At the r2SCAN+rVV10//rev-vdW-DF2 level, monoclinic ZrO2 (remark: on a k-mesh that can miss the band edges) shows a computed band gap of 4.10 eV. In the lab, it shows a band gap of 5.83 eV (monoclinic, direct).